According to optB88-vdW//rev-vdW-DF2, decomposition of surface-bound Rh(CF₃C(O)CC(CF₃)O) to adsorbed Rh and adsorbed CF₃C(O)CC(CF₃)O on rhodium (100) (remark: this method puts whole depositions too far uphill; a bond is so stretched that an adsorbate may be little more than its pieces; a ligand is bound by another atom than usual) has a reaction energy (each species adsorbed separately) of -0.19 eV.